MACE-MPA-0 (machine-learned potential) run on zinc-blende beryllium sulphide (F-43m, No. 216), -2% biaxial strain in the (111) plane finished: energy relative to the unstrained cell = 9.654 meV/atom, mean in-plane stress, positive in tension = -5.649 GPa
CHGNet 0.3.0 (machine-learned potential) run on Co2HfSi2 (I4/mmm, No. 139) finished: volume = 13.3 Å³ per atom
LDA run on Zr2TiSe3Te3 (P3m1, No. 156) finished: volume = 25.0 Å³ per atom
r²SCAN run on L11 PtCu (R-3m) finished: lattice constant a = 2.723 Å, lattice constant c = 12.73 Å, density = 15.77 g/cm³, mean distance to the nearest neighbour = 2.640 Å [measured: a = 2.7, c = 12.9 Å (L1_1 (rhombohedral, ordered)); PtCu (rhombohedral mineral, R-3m): density 15.63 g/cm³ (calculated from X-ray cell)]
MACE-MPA-0+D3(BJ) (machine-learned potential) run on MgCdZn2SeS3 (Cm) finished: formation energy = -0.92 eV per atom
LDA run on Ni6Ge2Si (P-62m), +2% biaxial strain in the (0001) plane finished: density of states within about 0.2 eV of the Fermi level = 0.392 states/eV per atom
PBEsol run on In2S2Se (I4_1md, No. 109) finished: shear modulus (Hill average) = 10.59 GPa, Young's modulus (Hill average) = 26.49 GPa, elastic constant C11 = 39.15 GPa, elastic constant C12 = 6.97 GPa, elastic constant C13 = 8.50 GPa, elastic constant C33 = 33.06 GPa
PET-MAD-S 1.6 (machine-learned potential) run on Al5P2AsSb2 (R3m, No. 160) finished: shear modulus (Hill average) = 35.48 GPa, Young's modulus (Hill average) = 89.82 GPa, elastic constant C11 = 113.2 GPa, elastic constant C12 = 39.85 GPa, elastic constant C13 = 33.87 GPa, elastic constant C33 = 134.6 GPa
PBEsol run on PdCu5 (P-62m) finished: volume = 11.9 Å³ per atom
PET-MAD-S 1.6 (machine-learned potential) run on Ga3AlAs2Sb2 (P3m1), -2% biaxial strain in the (11-20) plane finished: volume = 25.1 Å³ per atom
vdW-DF run on Y2Ru4Ge2AsP (Amm2) finished: formation energy = -0.68 eV per atom
HSE06 run on GaAl3SbAs3 (Pmm2, No. 25) finished: shear modulus (Hill average) = 41.66 GPa, Young's modulus (Hill average) = 104.1 GPa, highest zone-centre vibration of the computed cell = 375.6 cm⁻¹, energy of mixing from GaAl3As4 and GaAl3Sb4 in the Pmm2 structure = 13.44 meV/atom, Poisson's ratio (Hill average) = 0.249, Vickers hardness (empirical estimate) = 6.290 GPa